First-principles data

1. InGaZnO4 (amorphous, quench rate = 270 K/ps), O atom (neighbours Ga at 1.88 Å (which has 4 O), Zn at 1.98 Å (4 O), In at 2.11 Å (5 O)), no defects, quench #7, broadening = 1 eV, energy calibrated to expt. ZnO peak: LAK with a full core hole on r2SCAN geometries (remark: not checked against measurements; a learned potential made the glass) O K-edge XAS peak cross-section (1st of 4 peaks) 0.85 Mb, O K-edge XANES peak height (absolute cross section, 2nd of 4 peaks) 0.86 Mb, maximum cross-section of the 3rd of 4 peaks in the O K-edge absorption spectrum 0.77 Mb, O K-edge absorption cross section at the 4th of 4 peaks 0.37 Mb
2. a-Ga-Zn-O (cation ratio Ga:Zn = 1:5), O atom (neighbours Ga at 1.83 Å (which has 4 O), Zn at 1.93 Å (4 O), Zn at 1.94 Å (4 O)), no defects, quench #2, broadening = 1 eV, energy calibrated to expt. ZnO peak: r2SCAN with a full core hole (remark: not checked against measurements; a learned potential made the glass) O K-edge XAS peak cross-section (1st of 3 peaks) 1.05 Mb, O K-edge XANES peak height (absolute cross section, 2nd of 3 peaks) 0.52 Mb, maximum cross-section of the 3rd of 3 peaks in the O K-edge absorption spectrum 0.55 Mb
3. amorphous In-Ga-Zn oxide (In:Ga:Zn = 2:1:1), mean spectrum of 8 random O atoms, defect-free, quenched sample 5, 1 eV broadening, energy scale calibrated to ZnO's measured peak: r2SCAN with a full core hole (remark: not checked against measurements; a learned potential made the glass) O K-edge peak absorption cross section (single peak) 1.00 Mb
4. amorphous multicomponent oxide with In, Ga and Zn cations in a mole ratio of 3:2:1, O atom (neighbours Ga at 1.90 Å (which has 5 O), In at 2.10 Å (6 O), In at 2.15 Å (6 O)), no defects, quench #3, broadening = 1 eV, energy calibrated to expt. ZnO peak: LAK with a full core hole on r2SCAN geometries (remark: not checked against measurements; a learned potential made the glass) O K-edge XAS peak cross-section (1st of 4 peaks) 0.90 Mb, O K-edge XANES peak height (absolute cross section, 2nd of 4 peaks) 0.86 Mb, maximum cross-section of the 3rd of 4 peaks in the O K-edge absorption spectrum 0.73 Mb, O K-edge absorption cross section at the 4th of 4 peaks 0.33 Mb